First-principles data

formula, space group, system, functional, remark, result
Ti6TeS, Amm2, Amm2 order with 67% unlike pairs, PET-OMat-S (machine-learned potential), -, cell volume per atom 16.9 Å³/atom
monoclinic C5H4N2O2, "P21/m, No. 11", at 2 GPa, PET-OMAD-S+D3(BJ) (machine-learned potential), without LO-TO splitting, highest phonon wavenumber at q = 0 (without LO–TO splitting) 3193 1/cm
CaSnSb2O8, Cmmm, -, HSE, -, calculated bandgap energy 2.48 eV
rhombohedral KScIn2Br6, "R3, No. 146", -, DFT-LDA, doubtful, electron band mass 2.54 mₑ